Simulation summary

r2SCAN on HSE06 geometries predicts that a Be-on-Si substitution paired with a P-on-Si substitution (Be_Si–P_Si) in 4H-silicon carbide (4H polytype, charge 0, spin 1/2, on the hexagonal site of Si and the quasi-cubic site of Si, about C1 symmetry, nucleus: Si with 4 C at 1.86 to 1.90 Å, 1.86 Å from the atom with the most spin, the 3rd highest in isotropic coupling's size of 3 such) (remark: the isotropic part lacks core polarization) has an isotropic ²⁹Si hyperfine coupling a of 24.1 MHz and an axial ²⁹Si hyperfine coupling b (A∥ = a + 2b) of 0.44 MHz.
PBEsol on HSE06 geometries predicts that substitutional Ag (Ag_Si) in silicon-I (charge +1, spin 1, about Cs symmetry, nucleus: Si with 4 Si at 2.35 to 2.38 Å, 6.75 Å from the atom with the most spin, mean of 2 alike) (remark: the ground state is unsure; the isotropic part lacks core polarization) has an isotropic ²⁹Si hyperfine coupling a of -5.23 MHz and an axial ²⁹Si hyperfine coupling b (A∥ = a + 2b) of -1.38 MHz.
r2SCAN on HSE06 geometries predicts that Ga on Si's site next to Ga on Si's site in α-quartz SiO2 in P3221 (charge -1, spin 1/2, about C1 symmetry, nucleus: Si with 4 O at 1.58 to 1.63 Å, 3.62 Å from the atom with the most spin) (remark: the isotropic part lacks core polarization) has an isotropic ²⁹Si hyperfine coupling a of 1.82 MHz and an axial ²⁹Si hyperfine coupling b (A∥ = a + 2b) of -0.31 MHz.
r2SCAN on HSE06 geometries gives a Rh-on-Si substitution (Rh_Si) in beta-silicon nitride in P6₃/m (charge 0, spin 1/2, about Cs symmetry, nucleus: Si with 4 N at 1.71 to 1.75 Å, 2.96 Å from the atom with the most spin, mean of 2 alike) (remark: the isotropic part lacks core polarization) an isotropic ²⁹Si hyperfine coupling a of -8.10 MHz and an axial ²⁹Si hyperfine coupling b (A∥ = a + 2b) of -0.87 MHz.
r2SCAN on HSE06 geometries predicts that a Mg-on-B substitution paired with a Si-on-B substitution (Mg_B–Si_B) in c-boron nitride (charge +1, spin 1/2, about Cs symmetry, nucleus: Si with 4 N at 1.65 to 1.69 Å, part of the defect, 4.29 Å from the atom with the most spin) (remark: the isotropic part lacks core polarization) has an isotropic ²⁹Si hyperfine coupling a of 1.22 MHz and an axial ²⁹Si hyperfine coupling b (A∥ = a + 2b) of -0.38 MHz.